First-principles data

We ran r²SCAN on hexagonal Ga<sub>3</sub>Ag<sub>2</sub>Ca [P6/mmm] and found that its ratio of absorption cross-section to particle volume for a small sphere suspended in water at wavelengths of 400 to 700 nm is 17 μm²/μm³ and its ratio of absorption cross-section to particle volume for a small sphere suspended in water at wavelengths of 700 to 1350 nm is 3.2 μm²/μm³.
We ran r2SCAN shifted to the HSE06 gap on CaAgSb [Pnma] and found that its computed E<sub>onset</sub> − E<sub>g</sub> is 0.78 eV, its lowest photon energy with direct absorption coefficient α<sub>dir</sub> ≥ 10 μm⁻¹ is 1.76 eV, its α<sub>direct</sub> at λ = 589 nm is 23 per μm and its ideal PCE at 0.5 μm absorber thickness (direct transitions only) is 6.3 %.
When tetragonal Al<sub>5</sub>Ir<sub>4</sub>Rh [P4/mmm] is calculated with r²SCAN, the plasma energy is 4.01 eV, the RMS Fermi velocity is 6.87 ×10⁵ m/s, the ρ<sub>0</sub> × λ is 25.7 ×10⁻¹⁶ Ω m², the lowest free-carrier plasma energy is 3.94 eV, the maximum plasma energy ħω_p is 4.04 eV and the best-axis ρλ is 23.5 ×10⁻¹⁶ Ω m².
When hexagonal NbTaSe<sub>4</sub> [P-6m2] is calculated with r2SCAN+rVV10, the Ta 5d electron count per atom (filled states) is 3.9, the Nb 4d electron count per atom (filled states) is 4.1, the centre of gravity of the occupied Nb 4d states with respect to the top of the valence band is -2.76 eV, the Se 4p electron count per atom (filled states) is 4.3 and the centre of gravity of the occupied Se 4p states with respect to the top of the valence band is -2.96 eV.
We ran r2SCAN+rVV10 on tetragonal BiCa<sub>4</sub>As<sub>2</sub> [I-42d] and found that its elastic stiffness C11 is 78.4 GPa, its elastic stiffness C12 is 31.3 GPa, its elastic stiffness C13 is 21.1 GPa, its elastic stiffness C33 is 103 GPa, its elastic stiffness C44 is 17.5 GPa and its elastic stiffness C66 is 7.4 GPa.
We ran r²SCAN on orthorhombic Ga<sub>4</sub>Zn<sub>2</sub>La [Cmmm] and found that its unscreened Drude plasma frequency ħω_p is 6.25 eV, its lowest principal unscreened plasma frequency is 3.69 eV, its lowest plasmon excitation energy is 13.11 eV, its plasmonic figure of merit −ε′/ε″ at 633 nm is 0.76, its solar absorptance of an opaque sample is 26 % and its VLT (10 nm film) is 18 %.
When orthorhombic AlRhRuY<sub>2</sub> [Imm2] is calculated with r²SCAN, the Al 3p electron count per atom (filled states) is 2.0 and the occupied Al 3p band center relative to the Fermi level is -2.93 eV.
We ran r²SCAN on cryolite (AlNa<sub>3</sub>F<sub>6</sub>) and found that its electron DOS effective mass is 0.57 m₀, its N<sub>C</sub> (300 K) is 1.1e+19 per cm³, its splitting between the lowest and second-lowest conduction bands is 2.51 eV, its hole eff. mass is 45 m₀, its m<sub>h</sub>* (DOS) is 32 m₀ and its N<sub>V</sub> (300 K) is 4.6e+21 per cm³.